DFT results

Calculations on substitutional Sb at the Σ5(210)[001] symmetric tilt grain boundary in fcc Cu (one Sb atom per 0.14 nm² of boundary, pulled along its normal at 0 K with the lateral lattice held, 30-site bicrystal 3.6 Å across at its narrowest with boundaries 12 Å apart) with DFT (r2SCAN) yield a mean lateral stress (at the highest normal stress, tension positive) of 8.9 GPa and a shear stress on the boundary plane (at the highest normal stress) of 0.0 GPa.

With transition-state theory on r2SCAN+rVV10, we obtain for aniline adsorbed on bare W(110) (1.13 nm² cell, gas at 10 Pa) a log10 of the equilibrium fractional coverage by the intact molecule, ignoring reactions (250 °C) of 0.0.

With HSE06 on r2SCAN geometries, we obtain for an O atom (bonded to 1 In, 1 Ga and 1 Zn at 1.83 to 2.10 Å) in amorphous phase of In-Ga-Zn-O with 1:1:2 cation stoichiometry (defect-free, quenched sample 2) (remark: such values missed their lab check; a learned potential made the glass; the sign means little, as η is near 1) a quadrupole coupling C_Q of ¹⁷O of 3.96 MHz.

With DFT (r2SCAN), we obtain for a Zn atom (bonded to 4 O; 2.58 Å from the defect) at an O vacancy holding two H (charge +2; as one H on metal and a hydroxyl; the missing O was bonded to 1 Ga and 3 Zn; nearest metals Zn at 1.8 Å, Zn at 1.9 Å, Zn at 2.7 Å, Ga at 3.1 Å and In at 3.4 Å) in amorphous-phase InGaZnO4 (remark: not checked against measurements; a learned potential made the glass; without the cell's charged background, about 0.2 eV higher per unit of positive charge; with the core hole its sign may differ) an initial-state Zn 1s binding-energy shift (relative to its element's mean in the defect-free film) of 0.04 eV and an initial-state Zn 1s binding-energy shift (relative to the same atom without the defect) of 0.36 eV.

Calculations on a Ga atom (neighbours O at 1.85, 1.86, 1.89 and 1.89 Å; nearest metal In at 3.02 Å; 2.02 Å from the defect) at an O vacancy (charge +1; the missing O was bonded to 1 In and 2 Ga; nearest metals Ga at 1.6 Å, Ga at 2.0 Å, In at 2.5 Å, Zn at 3.4 Å and Zn at 3.5 Å) in amorphous In-Ga-Zn oxide (In:Ga:Zn = 2:1:2) with LAK on r2SCAN geometries (remark: a learned potential made the glass; the structure isn't a minimum in HSE06; it may ionize in a larger cell; this form is never the stable one in HSE06) yield a net s spin on the atom (in its PAW sphere) of -0.002 electrons, a net p spin on the atom (in its PAW sphere) of -0.002 electrons and a net d spin on the atom (in its PAW sphere) of 0.004 electrons.

With rev-vdW-DF2, we obtain for the reaction Ni(dmap)2* → Ni(CH3N(CH3)CH2C(CH3)O)(dmap)* + H* on Si-terminated NiSi2(111) (dmap: 1-dimethylamino-2-propoxide) (remark: this method puts whole depositions too far uphill) a reaction energy (each species adsorbed separately) of -1.56 eV.

Calculations on hydrogen interstitial near the interface between monoclinic HfO2(001) and amorphous SiO2 (3.2 Å into the amorphous SiO2 from interface 2, bonded to 1 O at charge +1, bonded to 1 Si at charge -1) with hybrid DFT (HSE06) (remark: one site in one model; a metastable level; its depth differs with its charge; this method missed its lab check) yield a transition level above valence band of monoclinic HfO2 (0/-1) of 3.39 eV, a transition level below conduction band of monoclinic HfO2 (0/-1) of 2.29 eV, a transition level above valence band of amorphous SiO2 (0/-1) of 4.00 eV and a transition level below conduction band of amorphous SiO2 (0/-1) of 3.47 eV.

Calculations on D023 HfAl3 [I4/mmm] with rev-vdW-DF2 (remark: not checked against measurements) yield a harmonic free energy of formation at 200 °C of -0.376 eV/atom, a harmonic free energy of formation at 300 °C of -0.370 eV/atom and a harmonic free energy of formation at 400 °C of -0.364 eV/atom.

With DFT (r2SCAN), we obtain for S_Al substitutional defect at the coincidence-site interface of Al3Sc(111) and N-terminated WC-structured TaN(0001) (most stable site, one solute atom per 0.87 nm², matched at 1:4 surface cells, rotated by 0°, TaN strained by -1.6% and -1.6%) (remark: an idealized interface, with no sites tried inside the TaN) a shortest S-Al distance from the solute of 2.37 Å, a shortest S-Sc distance from the solute of 2.45 Å, a shortest S-N distance from the solute of 2.76 Å, a Bader charge of the S solute of -1.65 e and a Voronoi volume of the S solute of 15.0 Å³.

Calculations on tetragonal (P42/nmc) ZrO2 with Ga on 12.5% of the cation sites and compensating vacancies on 3.12% of the O sites (clamped to the polar phase's (001) plane at 0% biaxial strain, in its own lowest orientation, one quasi-random Zr28Ga4O62 cell) with DFT-PBEsol (remark: the same calculation in r2SCAN+rVV10 missed its lab check; the tetragonal cell is distorted, and is tetragonal only on average) yield a mean static permittivity (at fixed strain) of 32.0, a static permittivity normal to the film (at fixed strain, with its fourfold axis in the film's plane) of 36.5, a lowest principal static permittivity (at fixed strain) of 23.2, a middle principal static permittivity (at fixed strain) of 34.9 and a highest principal static permittivity (at fixed strain) of 37.9.

With DFT-PBEsol, we obtain for wurtzite Al0.75Sc0.25N with As on 4.17% of the anion sites (stress-free, one quasi-random Al36Sc12N46As2 cell) (remark: the same calculation in HSE06 missed its lab check) a theoretical band gap (counting any defect levels) of 2.46 eV.

Calculations on one nickel atom on an unsupported, defect-free monolayer of 1H-TaS2 with RPBE on rev-vdW-DF2 geometries (remark: not checked against measurements; assumes that the spin changes freely) yield a barrier to pass through the sheet from where it lands of 2.83 eV.

With r2SCAN+rVV10 with PBEsol's Born charges and ε∞, we obtain for rutile-phase TiO2 doped substitutionally with 1 Ba in place of Ti and interstitially with 2 H per 16 formula units (lowest arrangement found, stress-free, space group P1, the ideal rutile cell's axes a ≤ b, single domain at 0 K and fixed strain) (remark: this method missed its lab check; the rutile cell is partly reconstructed; the rutile cell can't hold a distortion that may lower it; the cell is polar, so this may be a frozen ferroelectric's response; undoped rutile TiO2 comes out much too soft) a permittivity between fields of ±1 MV/cm (along c) of 111, a polarization induced by 1 MV/cm (along c, in the stiffer sense) of 9.64 μC/cm², an energy density stored at 1 MV/cm (along c, in the stiffer sense) of 4.79 J/cm³, a polarization induced by 1 MV/cm (along c, in the softer sense) of 9.85 μC/cm² and an energy density stored at 1 MV/cm (along c, in the softer sense) of 4.92 J/cm³.

Calculations on a Zn atom (bonded to 5 O; 3.24 Å from the defect) at interstitial H (charge -1; as H on metal; nearest metals Zn at 1.8 Å, In at 1.9 Å, Zn at 2.8 Å, Ga at 3.0 Å and Zn at 3.2 Å) in amorphous phase of In-Ga-Zn-O with 1:2:1 cation stoichiometry with LAK on r2SCAN geometries (remark: such values missed their lab check; a learned potential made the glass; usually not the lowest form at this charge; includes a lasting rearrangement of the glass) yield a quadrupole coupling C_Q of ⁶⁷Zn of 19.3 MHz.

With r2SCAN (VASP), we obtain for Al on Si's site at the intrinsic stacking fault on (111) in Si [Fd-3m] (charge 0, with its carrier, as in a heavily doped crystal) (remark: not checked against measurements) a segregation energy (on the site nearest the fault plane, negative if bound) of -0.136 eV.

Calculations on an O atom (in Cl3HHfLaO2; bonded to Hf and La) of the adsorbed product of the step La-O-H* + HfCl4 → La-O-HfCl3* + HCl (earlier: LaCp3 binds at O-H and loses Cp as CpH, then H2O replaces the grafted group's Cp with OH, releasing CpH (twice)) on silanol-terminated SiO2 (α-cristobalite, (101) face) with 4.9 single ≡Si–OH sites per nm² (coverage 0.61 per nm²) with HSE06 ΔSCF on r2SCAN+rVV10 geometries (remark: not checked against measurements; the product may have lower forms) yield a core-level O 1s binding-energy shift (relative to O bonded to 2 H in gaseous H2O) of -4.53 eV.